{"formula": "a-GaZnO (Ga:Zn = 1:1)", "case": "O atom (bonded to 2 Ga and 1 Zn at 1.86 to 2.01 Å), pristine structure from quench run 3", "xc": "HSE06 on r²SCAN geometries", "remark": "such values missed their lab check; a learned potential made the glass", "nuclear quadrupole coupling constant C_Q of ¹⁷O [MHz]": -5.12}
{"formula": "amorphous InGaZnO4", "case": "O atom (bonded to 3 In and 1 Ga; 3.61 Å from the defect) at an O vacancy with one H 2.3 Å away (charge -1; as H on metal; the missing O was bonded to 3 In and 1 Ga; the metals nearest to the vacant site are In at 1.9 Å, In at 1.9 Å, Ga at 2.1 Å, In at 2.6 Å and Ga at 3.6 Å)", "xc": "HSE06 on r²SCAN geometries", "remark": "such values missed their lab check; a learned potential made the glass; it may ionize in a larger cell; metals trap two of the electrons, and in HSE06 such forms are almost never as stable as charge +1", "nuclear quadrupole coupling constant C_Q of ¹⁷O [MHz]": -2.62}
{"formula": "amorphous mixed oxide of indium, gallium and zinc in the atomic proportions 3:1:1", "case": "O atom (bonded to 3 In at 2.09 to 2.19 Å), pristine structure from quench run 6", "xc": "DFT-r2SCAN", "remark": "such values missed their lab check; a learned potential made the glass", "nuclear quadrupole coupling constant C_Q of ¹⁷O [MHz]": 4.19, "quadrupolar asymmetry": 0.51}
{"formula": "a-InGaO (In:Ga = 1:2)", "case": "O atom (bonded to 3 Ga; 3.33 Å from the defect) at interstitial H (charge +1; as a hydroxyl; nearest metals Ga at 2.3 Å, Ga at 2.7 Å, In at 2.7 Å, Ga at 2.8 Å and Ga at 2.9 Å)", "xc": "HSE06 on r²SCAN geometries", "remark": "such values missed their lab check; a learned potential made the glass; includes a lasting rearrangement of the glass", "nuclear quadrupole coupling constant C_Q of ¹⁷O [MHz]": 6.72}
{"formula": "amorphous In-Zn oxide (In:Zn = 1:3)", "case": "O atom (bonded to 4 Zn; 3.49 Å from the defect) at interstitial H (charge -1; as a hydroxyl; nearest metals Zn at 2.5 Å, Zn at 2.6 Å, Zn at 2.7 Å, Zn at 2.7 Å and In at 2.9 Å)", "xc": "HSE06 on r²SCAN geometries", "remark": "such values missed their lab check; a learned potential made the glass; it may ionize in a larger cell; metals trap two of the electrons, and in HSE06 such forms are almost never as stable as charge +1; includes a lasting rearrangement of the glass", "nuclear quadrupole coupling constant C_Q of ¹⁷O [MHz]": 1.85}
{"formula": "a-InZnO (In:Zn = 5:1)", "case": "O atom (bonded to 2 In and 2 Zn; 3.02 Å from the defect) at interstitial H (charge -1; as H on metal; nearest metals In at 1.8 Å, Zn at 1.9 Å, In at 2.8 Å, Zn at 2.9 Å and In at 2.9 Å)", "xc": "HSE06 on r²SCAN geometries", "remark": "such values missed their lab check; a learned potential made the glass; usually not the lowest form at this charge", "nuclear quadrupole coupling constant C_Q of ¹⁷O [MHz]": -2.68}
{"formula": "amorphous mixed oxide of indium, gallium and zinc in the atomic proportions 2:3:1", "case": "O atom (bonded to 2 In and 1 Ga; 2.42 Å from the defect) at interstitial H (charge +1; as a hydroxyl; nearest metals Ga at 2.5 Å, In at 2.6 Å, In at 2.6 Å, In at 2.8 Å and Zn at 3.2 Å)", "xc": "HSE06 on r²SCAN geometries", "remark": "such values missed their lab check; a learned potential made the glass; includes a lasting rearrangement of the glass", "nuclear quadrupole coupling constant C_Q of ¹⁷O [MHz]": 4.69}
{"formula": "a-InGaO (In:Ga = 3:1)", "case": "O atom (bonded to 3 In and 1 Ga at 1.90 to 2.39 Å), pristine structure from quench run 8", "xc": "DFT-r2SCAN", "remark": "such values missed their lab check; a learned potential made the glass", "nuclear quadrupole coupling constant C_Q of ¹⁷O [MHz]": 2.44, "quadrupolar asymmetry": 0.80}
{"formula": "amorphous mixed oxide of indium, gallium and zinc in the atomic proportions 1:3:6", "case": "O atom (bonded to 1 In, 1 Ga and 1 Zn; to 2 In, 1 Ga and 1 Zn without the defect; 1.81 Å from the defect) at an O vacancy holding two H (charge +2; as one H on metal and a hydroxyl; the missing O was bonded to 3 In and 1 Zn; nearest metals In at 2.2 Å, In at 2.4 Å, Zn at 2.5 Å, In at 3.1 Å and In at 3.2 Å)", "xc": "DFT-r2SCAN", "remark": "such values missed their lab check; a learned potential made the glass", "nuclear quadrupole coupling constant C_Q of ¹⁷O [MHz]": 3.52, "quadrupolar asymmetry": 0.37}
{"formula": "a-InGaO (In:Ga = 2:1)", "case": "O atom (bonded to 2 In and 1 Ga; 3.16 Å from the defect) at an O vacancy with one H 4.4 Å away (charge +1; as H on metal; the missing O was bonded to 1 In and 2 Ga; the metals nearest to the vacant site are Ga at 2.1 Å, Ga at 2.5 Å, In at 2.7 Å, In at 3.1 Å and Ga at 3.2 Å)", "xc": "HSE06 on r²SCAN geometries", "remark": "such values missed their lab check; a learned potential made the glass", "nuclear quadrupole coupling constant C_Q of ¹⁷O [MHz]": 5.07}
{"formula": "a-InGaO (In:Ga = 1:5)", "case": "O atom (bonded to 1 In and 2 Ga; 3.55 Å from the defect) at an O vacancy (charge 0; the missing O was bonded to 1 In and 2 Ga; nearest metals Ga at 1.3 Å, Ga at 1.4 Å, In at 2.6 Å, Ga at 3.3 Å and In at 3.7 Å)", "xc": "LAK on r²SCAN geometries", "remark": "such values missed their lab check; a learned potential made the glass", "nuclear quadrupole coupling constant C_Q of ¹⁷O [MHz]": 3.83}
{"formula": "a-GaZnO (Ga:Zn = 5:1)", "case": "O atom (bonded to 4 Ga; 2.90 Å from the defect) at an O vacancy (charge 0; the missing O was bonded to 3 Ga; nearest metals Ga at 1.5 Å, Ga at 1.6 Å, Ga at 2.8 Å, Ga at 3.1 Å and Ga at 3.7 Å)", "xc": "HSE06 on r²SCAN geometries", "remark": "such values missed their lab check; a learned potential made the glass", "nuclear quadrupole coupling constant C_Q of ¹⁷O [MHz]": 2.49}
{"formula": "a-InZnO (In:Zn = 1:5)", "case": "O atom (bonded to 4 Zn; 2.92 Å from the defect) at an O vacancy holding two H (charge +2; as one H on metal and a hydroxyl; the missing O was bonded to 4 Zn; nearest metals Zn at 1.9 Å, Zn at 2.0 Å, Zn at 2.2 Å, Zn at 2.4 Å and Zn at 2.7 Å)", "xc": "HSE06 on r²SCAN geometries", "remark": "such values missed their lab check; a learned potential made the glass", "nuclear quadrupole coupling constant C_Q of ¹⁷O [MHz]": 2.65}
{"formula": "amorphous In-Ga-Zn oxide (In:Ga:Zn = 10:1:1)", "case": "O atom (neighbours In at 2.12 Å (which has 5 O), Ga at 2.12 Å (5 O), In at 2.24 Å (5 O), In at 2.29 Å (6 O); 2.77 Å from the defect) at interstitial H (charge -1; as H on metal; nearest metals In at 1.8 Å, In at 2.6 Å, In at 2.9 Å, In at 3.0 Å and In at 3.1 Å)", "xc": "LAK on r²SCAN geometries", "remark": "such values missed their lab check; a learned potential made the glass; the structure isn't a minimum in HSE06; usually not the lowest form at this charge", "nuclear quadrupole coupling constant C_Q of ¹⁷O [MHz]": 1.18, "quadrupolar asymmetry": 0.40}
{"formula": "amorphous mixed oxide of indium, gallium and zinc in the atomic proportions 1:4:1", "case": "O atom (bonded to 3 Ga; 3.44 Å from the defect) at an O vacancy (charge 0; the missing O was bonded to 2 Ga; nearest metals Ga at 1.7 Å, Ga at 1.7 Å, Zn at 2.7 Å, Ga at 2.9 Å and Zn at 3.1 Å)", "xc": "DFT-r2SCAN", "remark": "such values missed their lab check; a learned potential made the glass", "nuclear quadrupole coupling constant C_Q of ¹⁷O [MHz]": 3.30, "quadrupolar asymmetry": 0.34}
{"formula": "amorphous mixed oxide of indium, gallium and zinc in the atomic proportions 4:2:3", "case": "O atom (bonded to 3 In and 1 Zn; 3.06 Å from the defect) at an O vacancy holding two H (charge 0; as two H on metals; the missing O was bonded to 1 In, 1 Ga and 2 Zn; nearest metals Ga at 1.6 Å, Zn at 1.9 Å, In at 2.5 Å, Zn at 2.7 Å and Zn at 3.4 Å)", "xc": "LAK on r²SCAN geometries", "remark": "such values missed their lab check; a learned potential made the glass; the sign means little, as η is near 1", "nuclear quadrupole coupling constant C_Q of ¹⁷O [MHz]": 2.24}
{"formula": "a-InZnO (In:Zn = 1:1)", "case": "O atom (bonded to 3 In and 1 Zn; 3.98 Å from the defect) at an O vacancy (charge +2; the missing O was bonded to 1 In and 2 Zn; nearest metals Zn at 2.0 Å, In at 2.1 Å, Zn at 2.4 Å, Zn at 3.4 Å and Zn at 3.4 Å)", "xc": "LAK on r²SCAN geometries", "remark": "such values missed their lab check; a learned potential made the glass; includes a lasting rearrangement of the glass", "nuclear quadrupole coupling constant C_Q of ¹⁷O [MHz]": -1.22}
{"formula": "amorphous Ga-Zn oxide (Ga:Zn = 2:1)", "case": "O atom (of a hydroxyl; neighbours Ga at 1.90 Å (which has 3 O), Zn at 1.95 Å (4 O); H at 0.988 Å; 0.99 Å from the defect) at interstitial H (charge -1; as a hydroxyl; nearest metals Ga at 2.3 Å, Zn at 2.5 Å, Ga at 2.7 Å, Zn at 2.8 Å and Ga at 2.9 Å)", "xc": "HSE06 on r²SCAN geometries", "remark": "such values missed their lab check; a learned potential made the glass; metals trap two of the electrons", "nuclear quadrupole coupling constant C_Q of ¹⁷O [MHz]": 6.04, "quadrupolar asymmetry": 0.67}
{"formula": "amorphous In-Ga oxide (In:Ga = 1:1)", "case": "O atom (bonded to 3 In; 2.64 Å from the defect) at an O vacancy holding one H (charge -1; as H on metal; the missing O was bonded to 4 In; nearest metals In at 2.0 Å, In at 2.1 Å, In at 2.3 Å, In at 2.4 Å and In at 3.8 Å)", "xc": "DFT-r2SCAN", "remark": "such values missed their lab check; a learned potential made the glass; it may ionize in a larger cell; metals trap two of the electrons, and in HSE06 such forms are almost never as stable as charge +1", "nuclear quadrupole coupling constant C_Q of ¹⁷O [MHz]": 3.00, "quadrupolar asymmetry": 0.82}
{"formula": "amorphous mixed oxide of indium, gallium and zinc in the atomic proportions 3:2:1", "case": "O atom (bonded to 1 In, 1 Ga and 1 Zn; 3.66 Å from the defect) at an O vacancy holding one H (charge -1; as H on metal; the missing O was bonded to 3 In; nearest metals In at 1.9 Å, In at 2.0 Å, In at 2.4 Å, In at 3.0 Å and Ga at 3.5 Å)", "xc": "HSE06 on r²SCAN geometries", "remark": "such values missed their lab check; a learned potential made the glass; metals trap two of the electrons, and in HSE06 such forms are almost never as stable as charge +1", "nuclear quadrupole coupling constant C_Q of ¹⁷O [MHz]": 6.20}
{"formula": "amorphous In-Ga-Zn oxide (In:Ga:Zn = 4:1:1)", "case": "O atom (bonded to 3 In and 1 Zn at 2.05 to 2.25 Å), defect-free, quenched sample 6", "xc": "DFT-r2SCAN", "remark": "such values missed their lab check; a learned potential made the glass", "nuclear quadrupole coupling constant C_Q of ¹⁷O [MHz]": 3.10, "quadrupolar asymmetry": 0.17}
{"formula": "amorphous Ga2O3", "case": "O atom (bonded to 3 Ga; 3.26 Å from the defect) at interstitial H (charge -1; as a hydroxyl; nearest metals Ga at 2.4 Å, Ga at 2.5 Å, Ga at 2.7 Å, Ga at 3.3 Å and Ga at 3.3 Å)", "xc": "DFT-r2SCAN", "remark": "such values missed their lab check; a learned potential made the glass; metals trap two of the electrons; includes a lasting rearrangement of the glass", "nuclear quadrupole coupling constant C_Q of ¹⁷O [MHz]": 5.90, "quadrupolar asymmetry": 0.32}
{"formula": "amorphous mixed oxide of indium, gallium and zinc in the atomic proportions 2:1:2", "case": "O atom (bonded to 2 In and 2 Zn; 2.83 Å from the defect) at an O vacancy holding one H (charge +1; as H on metal; the missing O was bonded to 2 Ga and 1 Zn; nearest metals Ga at 1.7 Å, Zn at 2.1 Å, Ga at 2.8 Å, Zn at 2.9 Å and In at 3.4 Å)", "xc": "DFT-r2SCAN", "remark": "such values missed their lab check; a learned potential made the glass; includes a lasting rearrangement of the glass", "nuclear quadrupole coupling constant C_Q of ¹⁷O [MHz]": -2.04, "quadrupolar asymmetry": 0.29}
{"formula": "a-GaZnO (Ga:Zn = 1:5)", "case": "O atom (bonded to 4 Zn; 3.21 Å from the defect) at an O vacancy holding one H (charge -1; as H on metal; the missing O was bonded to 1 Ga and 2 Zn; nearest metals Ga at 1.5 Å, Zn at 1.5 Å, Zn at 1.9 Å, Zn at 3.1 Å and Zn at 3.2 Å)", "xc": "LAK on r²SCAN geometries", "remark": "such values missed their lab check; a learned potential made the glass; it may ionize in a larger cell; metals trap two of the electrons, and in HSE06 such forms are almost never as stable as charge +1", "nuclear quadrupole coupling constant C_Q of ¹⁷O [MHz]": 1.68}
{"formula": "amorphous In-Ga-Zn oxide (In:Ga:Zn = 3:1:2)", "case": "O atom (bonded to 2 In and 1 Zn; 3.94 Å from the defect) at an O vacancy (charge +2; the missing O was bonded to 1 In, 2 Ga and 1 Zn; nearest metals Zn at 2.2 Å, Ga at 2.3 Å, Ga at 2.4 Å, In at 2.5 Å and Zn at 3.4 Å)", "xc": "LAK on r²SCAN geometries", "remark": "such values missed their lab check; a learned potential made the glass", "nuclear quadrupole coupling constant C_Q of ¹⁷O [MHz]": 3.82}
{"formula": "amorphous In-Ga-Zn oxide (In:Ga:Zn = 2:1:3)", "case": "O atom (bonded to 1 In, 1 Ga and 1 Zn at 1.89 to 2.10 Å), defect-free, quenched sample 5", "xc": "HSE06 on r²SCAN geometries", "remark": "such values missed their lab check; a learned potential made the glass", "nuclear quadrupole coupling constant C_Q of ¹⁷O [MHz]": 5.42}
{"formula": "amorphous mixed oxide of indium, gallium and zinc in the atomic proportions 2:1:1", "case": "O atom (bonded to 2 In and 1 Zn; to 3 In and 1 Zn without the defect; 2.66 Å from the defect) at interstitial H (charge -1; as a hydroxyl; nearest metals Zn at 2.6 Å, In at 2.7 Å, In at 3.0 Å, In at 3.1 Å and In at 3.1 Å)", "xc": "HSE06 on r²SCAN geometries", "remark": "such values missed their lab check; a learned potential made the glass; metals trap two of the electrons, and in HSE06 such forms are almost never as stable as charge +1; includes a lasting rearrangement of the glass", "nuclear quadrupole coupling constant C_Q of ¹⁷O [MHz]": -3.91}
{"formula": "amorphous In-Zn oxide (In:Zn = 2:1)", "case": "O atom (bonded to 3 In and 1 Zn; 2.66 Å from the defect) at an O vacancy (charge 0; the missing O was bonded to 4 In; nearest metals In at 1.7 Å, In at 2.4 Å, In at 2.5 Å, In at 2.8 Å and Zn at 3.7 Å)", "xc": "LAK on r²SCAN geometries", "remark": "such values missed their lab check; a learned potential made the glass; includes a lasting rearrangement of the glass", "nuclear quadrupole coupling constant C_Q of ¹⁷O [MHz]": -2.23}
{"formula": "amorphous mixed oxide of indium, gallium and zinc in the atomic proportions 1:1:4", "case": "O atom (bonded to 2 Ga and 2 Zn; 3.65 Å from the defect) at an O vacancy with one H 3.0 Å away (charge -1; as H on metal; the missing O was bonded to 1 In and 2 Zn; the metals nearest to the vacant site are In at 1.5 Å, Zn at 1.7 Å, Zn at 2.6 Å, Ga at 3.1 Å and Zn at 3.1 Å)", "xc": "LAK on r²SCAN geometries", "remark": "such values missed their lab check; a learned potential made the glass; metals trap two of the electrons, and in HSE06 such forms are almost never as stable as charge +1", "nuclear quadrupole coupling constant C_Q of ¹⁷O [MHz]": -3.30}
{"formula": "a-GaZnO (Ga:Zn = 1:2)", "case": "O atom (bonded to 1 Ga and 2 Zn at 1.84 to 1.86 Å), pristine structure from quench run 6", "xc": "DFT-r2SCAN", "remark": "such values missed their lab check; a learned potential made the glass", "nuclear quadrupole coupling constant C_Q of ¹⁷O [MHz]": 3.38, "quadrupolar asymmetry": 0.78}
{"formula": "amorphous mixed oxide of indium, gallium and zinc in the atomic proportions 1:1:2", "case": "O atom (bonded to 1 Ga and 2 Zn at 1.80 to 1.92 Å), pristine structure from quench run 8", "xc": "HSE06 on r²SCAN geometries", "remark": "such values missed their lab check; a learned potential made the glass", "nuclear quadrupole coupling constant C_Q of ¹⁷O [MHz]": 5.01}
{"formula": "a-InZnO (In:Zn = 1:2)", "case": "O atom (bonded to 2 In and 2 Zn; 3.57 Å from the defect) at interstitial H (charge -1; as H on metal; nearest metals Zn at 1.6 Å, In at 1.8 Å, Zn at 2.4 Å, Zn at 2.9 Å and Zn at 3.1 Å)", "xc": "LAK on r²SCAN geometries", "remark": "such values missed their lab check; a learned potential made the glass; usually not the lowest form at this charge", "nuclear quadrupole coupling constant C_Q of ¹⁷O [MHz]": 1.20}